formula & system & functional & atomic-sphere-projected spin magnetic moment of the iodine at 22.79 fs into the trajectory [μB] & atomic-sphere-projected spin magnetic moment of the iodine at 44.79 fs into the trajectory [μB] & atomic-sphere-projected spin magnetic moment of the iodine at 73.39 fs into the trajectory [μB] & atomic-sphere-projected spin magnetic moment of the iodine at 112.99 fs into the trajectory [μB] & atomic-sphere-projected spin magnetic moment of the iodine at 165.79 fs into the trajectory [μB] \\
\hline
hydrogen-terminated silicon (100)-(2×1) with singly capped dimer atoms and 5.1 × 10¹⁴ cm⁻² of iodine in place of hydrogen & recoil ejection of I from the surface, single recoil event of 4.136 eV, outermost I knocked outward at 0° to the surface normal, 1 I-Si bond to the substrate, 1.18 nm² supercell at 0 K & r²SCAN molecular dynamics & 0.00 & 0.00 & 0.00 & 0.00 & 0.42 \\